Calculated properties

compound	space group	case	measured	method	remark	WF [eV]
rhombohedral NiB4	R-3m	(11-20) slab, t_film = 7.2 Å	-	DFT (PBEsol)	-	5.2
LaZn2As2	-	film, in (10-11) orientation,, slab thickness of about 10 Å, indexed in the ordered cell, Zn atoms nearest the surface replaced with Mg	-	HSEsol+SOC	-	2.7
monoclinic RuBiAs	P2_1/c	(010) slab, t_film = 9.7 Å	-	DFT (PBEsol)	-	4.4
orthorhombic Ru2Co2NiAl5	Amm2	(010) slab, t_film = 4.1 Å	-	r2SCAN meta-GGA	-	4.6
CoNi3	R-3m	(11-20) surface, 7.3 Å film	-	HSE06 hybrid DFT	doubtful	4.1
monoclinic Si2CGe	Cm	(010) slab, t_film = 5.0 Å	-	r2SCAN meta-GGA	-	4.5
orthorhombic Au8CuIn2	Immm	(001) slab, t_film = 5.9 Å	-	HISS	-	4.7
tetragonal MoIr	P4/mmm	(110) slab, t_film = 9.7 Å	-	r²SCAN+SOC	-	4.6
PdNi5	P-6m2	(11-20) surface, 6.3 Å film	-	N12	-	4.3
SrLa4Se5	I4/mmm	(110) surface, 12.1 Å film	-	r²SCAN+D3(BJ)	-	2.3
rhombohedral Ru6Pt	R-3m	(10-11) slab, t_film = 9.3 Å	-	HSE06 hybrid DFT	-	4.6
hexagonal Ta (tantalum)	P6_3/mmc	(0001) slab, t_film = 13.7 Å	Ta (Im-3m): work function 4.15 eV (polycrystal, preferred literature value)	HSE06 hybrid DFT	-	3.1
monoclinic Ta2CrS5Se	Cm	ultrathin sheet, thickness 1 layer	-	r²SCAN+D3(BJ)	doubtful	5.8
tetragonal SrLa5In4	P4/mmm	(110) slab, t_film = 11.0 Å	-	optPBE-vdW	-	3.2
rhombohedral CaTaN2	R-3m	(10-10) slab, t_film = 5.4 Å	-	TASK	-	3.3
hexagonal Ba3Sr	P-6m2	(11-20) slab, t_film = 8.6 Å	-	r2SCAN meta-GGA	-	2.4